Calculated properties

Q: What does r²SCAN+rVV10 give for the (110) surface of La2NiSn4 (space group Amm2) (6.4 Å film)?
A: The vacuum work function is 3.79 eV.

Q: What does r²SCAN+SOC give for the (11$\bar{2}$0) surface of Nb$_{3}$ZrCN$_{3}$ (space group #156) (7.6 Å thick film)?
A: The vacuum work function is 3.92 eV.

Task: estimate the DFT-r2SCAN result for the (110) surface of NbTa$_{2}$Hf$_{2}$C$_{5}$ (space group #139) (9.0 Å thick film).
Answer: vacuum work function 3.39 eV

Q: What does r²SCAN+SOC give for the (11$\bar{2}$0) surface of MoWTa$_{2}$C$_{4}$ (space group #156) (4.4 Å thick film)?
A: The vacuum work function is 4.26 eV.

Task: estimate the DFT-PBEsol result for the (100) surface of Mn$_{2}$BaGe$_{2}$ (space group #139) (6.0 Å thick film).
Answer: vacuum work function 3.38 eV

Q: What does DFT-HSE06 give for a (110)-cut slab of InAuMgCa (film thickness ~12 Å, plane indexed on the ordered lattice)?
A: The vacuum work function is 3.84 eV.

Task: estimate the r²SCAN+rVV10 result for the (11$\bar{2}$0) surface of AgAu (space group #187) (7.1 Å thick film).
Answer: vacuum work function 4.74 eV

Q: What does MS1 give for a film with its surfaces parallel to the (100) planes of Ir2TaScCa (~9 Å thick)?
A: The vacuum work function is 3.44 eV.

Task: estimate the DFT-PBEsol result for a (10-10) film of MoPd5 (about 8 Å thick ({11-20} on the underlying hexagonal axes), with Ni for the outermost Pd).
Answer: vacuum work function 4.93 eV

Task: estimate the DFT-PBEsol result for the (100) surface of TiSc$_{4}$N$_{4}$ (space group #87) (3.5 Å thick film).
Answer: vacuum work function 2.67 eV

Q: What does vdW-DF-C09 give for a (110)-cut slab of NiSc (slab thickness of about 9 Å)?
A: The vacuum work function is 3.12 eV.

Task: estimate the DFT-PBEsol result for the (010) surface of Sr5Si4 (space group C2/m) (4.8 Å film).
Answer: vacuum work function 2.38 eV

Task: estimate the DFT-r2SCAN result for the (110) surface of AlW (space group #129) (11.5 Å thick film).
Answer: vacuum work function 4.71 eV

Task: estimate the HSE12s result for the (001) surface of Zr$_{3}$Mg (space group #59) (11.0 Å thick film).
Answer: vacuum work function 3.54 eV

Q: What does DFT-r2SCAN give for the (101) surface of Au$_{4}$PtY$_{5}$ (space group #123) (3.5 Å thick film)?
A: The vacuum work function is 3.58 eV.

Q: What does AM05 give for the (001) surface of Ca5Pt2 (space group C2/c) (11.2 Å film)?
A: The vacuum work function is 2.08 eV.

Q: What does DFT (LDA) give for the (100) surface of SrZn2AlSi (space group I4mm) (8.5 Å film)?
A: The vacuum work function is 3.23 eV.

Task: estimate the HISS result for the (10$\bar{1}$1) surface of Pd$_{2}$ScMg$_{2}$ (space group #164) (12.7 Å thick film).
Answer: vacuum work function 3.59 eV

Q: What does DFT-r2SCAN give for the (10-10) surface of Ba2PdSn6 (space group P-3m1) (11.9 Å film) (remark: doubtful)?
A: The vacuum work function is 2.93 eV.

Q: What does HISS give for the (10-10) surface of W2Co3Ni3 (space group R32) (9.7 Å film)?
A: The vacuum work function is 4.33 eV.

Q: What does DFT-HSE06 give for the (110) surface of Nb$_{2}$Ti$_{2}$ZrN$_{5}$ (space group #107) (4.4 Å thick film)?
A: The vacuum work function is 2.35 eV.

Q: What does DFT-PBEsol give for the (100) surface of Ni$_{2}$PtRh (space group #119) (7.3 Å thick film)?
A: The vacuum work function is 5.27 eV.

Q: What does DFT-PBEsol give for the (101) surface of HfTa5Mo4 (space group P4/mmm) (12.6 Å film)?
A: The vacuum work function is 3.87 eV.

Task: estimate the DFT-r2SCAN result for the (111) surface of Ga$_{2}$Mg$_{6}$N (space group #225) (5.0 Å thick film).
Answer: vacuum work function 3.99 eV